Computed values

When the reaction Ru(C5H5)* + H2 → RuH(C5H5)* + H* (with that H on an atom that held the fragment) on amorphous WO3 with 4.1 OH per nm² (a model of tungsten's native oxide), carrying the product of O-H* + RuCp2 → O-Ru(C5H5)* + CpH (supercell area of 1.46 nm²) is calculated with HSE06-D3(BJ)//r2SCAN+rVV10 (remark: not checked against measurements; one patch of a glass that a learned potential made; the path was followed in a higher electronic state; the precursor's own reaction is doubtful), the ΔE‡ (from the adsorbed state) is 1.08 eV, the transition-state energy relative to the separated reactants is 0.98 eV and the reaction energy with the products still adsorbed, referenced to the separated reactants is 0.79 eV. When the reaction Ru(EtCp)(NC4H4) → C11H12NRu* + H* (by C-H scission, on the surface's metal atoms; Ru(EtCp)(NC4H4) = (ethylcyclopentadienyl)(pyrrolyl)ruthenium) at a full inhibitor layer of bis(dimethylamino)dimethylsilane (bound by SiMe2(NMe2)2 → SiC4H12N* + C2H6N*; 1.1 per nm²) on pristine (100) surface of TiN (supercell area of 1.78 nm²) is calculated with optB88-vdW//r2SCAN+rVV10 (remark: not checked against measurements; an unconfirmed saddle; its electronic state is in doubt), the ΔE‡ (from the adsorbed state) is 1.79 eV. We ran r2SCAN+rVV10 on the reaction C4H9S* → C4H8 + S* + H* at a full inhibitor layer of butanethiol (bound by BuSH + OH* → C4H9S* + H2O; 3.8 per nm²) on hydroxylated monoclinic HfO₂(-111) surface with 2.3 terminal and 2.3 bridging OH groups per nm² (supercell area of 1.31 nm²) (remark: this method missed its lab check on layers' densities and losses) and found that its energy barrier is 2.73 eV, its energy of reaction to the adsorbed products is 1.94 eV, its ΔE_rxn (separated products) is 2.58 eV and its ΔE_des (gaseous product) is 0.64 eV. When the reaction Ta(NtBu)(NMe2)3 → C10H26N4Ta* + H* (by C-H scission; Ta(NtBu)(NMe2)3 = (tert-butylimido)tris(dimethylamido)tantalum) at a full inhibitor layer of (dimethylamino)trimethylsilane (bound by SiMe3(NMe2) → SiC5H14N* + ½ H2; 1.9 per nm²) on bare Ru(0001) slab (supercell area of 1.57 nm²) is calculated with rev-vdW-DF2//r2SCAN+rVV10 (remark: not checked against measurements; an unconfirmed saddle; the inhibitors move aside, over an unknown barrier), the ΔE‡ (from the adsorbed state) is 1.58 eV. When the reaction MoO2Br2 → MoO2Br* + Br* (with one of the surface's O pulled off it and onto the Mo in the product's settled form) on native cobalt oxide, modelled as wurtzite CoO(0001) with 5.7 bridging OH/nm² (supercell area of 1.40 nm²) is calculated with rev-vdW-DF2//r2SCAN+rVV10 (remark: r2SCAN+rVV10 missed its lab check on barriers; a lower path may exist; an unconfirmed saddle; includes a rearrangement of the surface; this method nearly closes the oxide's gap), the ΔE‡ (from the adsorbed state) is 0.97 eV. We ran RPBE//r2SCAN+rVV10 on the reaction MoOF3* + H2 → MoHF3(OH)* on disordered RuO2 layer on Ru(0001), with 3.8 OH per nm² (a model of ruthenium's native oxide), carrying the product of O-H* + MoOF4 → O-MoOF3* + HF (supercell area of 1.57 nm²) (remark: not checked against measurements; its electronic state is in doubt; one patch of a glass that a learned potential made) and found that its ΔE‡ (from the adsorbed state) is 1.93 eV, its transition-state energy relative to the separated reactants is 2.05 eV and its reaction energy with the products still adsorbed, referenced to the separated reactants is 1.21 eV. When the reaction O-H* + Ru(C6H6)(chd) → O-Ru(chd)(C6H6·H)* (Ru(C6H6)(chd) = (benzene)(1,3-cyclohexadiene)ruthenium) on β-Si₃N₄(0001) surface with OH and NH densities of 6.0 and 6.0 nm⁻², respectively (supercell area of 1.50 nm²) is calculated with rev-vdW-DF2//r2SCAN+rVV10 (remark: r2SCAN+rVV10 missed its lab check on barriers; a lower path may exist; the slab has a lower form), the ΔE‡ (from the adsorbed state) is 1.43 eV and the transition-state energy relative to the separated reactants is 0.81 eV. We ran HSE06-D3(BJ)//r2SCAN+rVV10 on the reaction Ru(tmm)(CO)3 → Ru(tmm)(CO)2* + CO (Ru(tmm)(CO)3 = tricarbonyl(trimethylenemethane)ruthenium) on 4H-SiC(0001), with one H on each top Si atom (0.98 nm² cell) (remark: r2SCAN+rVV10 missed its lab check on barriers; on the hexagonally stacked one of this polytype's two terraces) and found that its ΔE‡ (from the adsorbed state) is 1.90 eV and its transition-state energy relative to the separated reactants is 1.45 eV. When the reaction MoCl5 → MoCl5* (between the inhibitors) at a full inhibitor layer of hexanethiol (bound by HexSH → C6H13S* + ½ H2; 5.9 per nm²), less one molecule per cell, on bare Mo(110) slab (supercell area of 1.54 nm²) is calculated with r2SCAN+rVV10 (remark: not checked against measurements; the adsorbed precursor is ionized, so this holds only at about one per cell; the inhibitors move aside, over an unknown barrier; the reference layer relaxed to a lower form; the top may be a constrained point on the way into the layer), the ΔE‡ (from the adsorbed state) is 0.59 eV. We ran HSE06-D3(BJ)//r2SCAN+rVV10 on the reaction C4H9S* + H2 → BuSH + H* at a full inhibitor layer of butanethiol (bound by BuSH + OH* → C4H9S* + H2O; 4.1 per nm²) on amorphous MoO₃ with 4.1 × 10¹⁴ OH/cm² (model of Mo native oxide) (supercell area of 1.46 nm²) (remark: r2SCAN+rVV10 missed its lab check on layers' densities and losses; a lower path may exist; one patch of a glass that a learned potential made) and found that its ΔE‡ (from the adsorbed state) is 1.43 eV and its transition-state energy relative to the separated reactants is 1.36 eV. We ran r2SCAN+rVV10 on the reaction Ge-H* + MoOCl4 → Ge-MoOCl3* + HCl on H-terminated Ge(100)-(2×1), one H per surface dimer atom (supercell area of 1.28 nm²) (remark: this method missed its lab check on barriers; an electron probably moves on adsorption; the path was followed in a higher electronic state) and found that its ΔE‡ (from the adsorbed state) is 1.00 eV. When the reaction Ru(C5H5)* + H2 → RuH* + CpH on AlN(0001), with NH2 on three in four of the top Al atoms and NH3 on the rest, carrying the product of N-H* + RuCp2 → N-Ru(C5H5)* + CpH (1.00 nm² cell) is calculated with rev-vdW-DF2//r2SCAN+rVV10 (remark: not checked against measurements; a structure isn't fully relaxed; an approximate top, which may be no true saddle; the polar slab has an unscreened field; the reference surface relaxed to a lower form; the saddle covers only part of the step), the ΔE‡ (from the adsorbed state) is 1.66 eV and the transition-state energy relative to the separated reactants is 1.58 eV. We ran r2SCAN+rVV10 on the reaction Si-H* + Mo(NtBu)2(NMe2)2 → Si-Mo(NtBu)2(NMe2)* + HNMe2 (Mo(NtBu)2(NMe2)2 = bis(tert-butylimido)bis(dimethylamido)molybdenum) on H-terminated Si(100)-(2×1), one H per surface dimer atom (supercell area of 2.36 nm²) (remark: this method missed its lab check on barriers; a higher saddle may lie on the way) and found that its ΔE‡ (from the adsorbed state) is 0.55 eV and its transition-state energy relative to the separated reactants is -0.13 eV. When the reaction SiMe2(NMe2)2 → C6H17N2Si* + H* (by C-H scission, with the H going to the surface's N; SiMe2(NMe2)2 = bis(dimethylamino)dimethylsilane) on bare cubic TaN(100), distorted (1.54 nm² cell) is calculated with RPBE//r2SCAN+rVV10 (remark: r2SCAN+rVV10 missed its lab check on barriers; a structure isn't fully relaxed; its electronic state is in doubt; the ideal slab's distortion is peculiar to this cell), the ΔE‡ (from the adsorbed state) is 0.93 eV and the transition-state energy relative to the separated reactants is 1.30 eV. When the reaction CCTBA → Co2(CO)5(C6H10)* + CO* (CCTBA = dicobalt hexacarbonyl tert-butylacetylene) on bare Co(0001) slab (supercell area of 1.47 nm²) is calculated with r2SCAN+rVV10 (remark: this method missed its lab check on barriers; from a constrained structure, not a true saddle), the ΔE‡ (from the adsorbed state) is 0.35 eV and the transition-state energy relative to the separated reactants is -4.24 eV. When the reaction Si3H8 → SiH(SiH3)2* + H* on Si0.5Ge0.5(100)-(2×1), with one Cl on each dimer atom (1.22 nm² cell) is calculated with r2SCAN+rVV10 (remark: this method missed its lab check on barriers; one random arrangement of the alloy), the ΔE‡ (from the adsorbed state) is 1.71 eV and the transition-state energy relative to the separated reactants is 1.40 eV.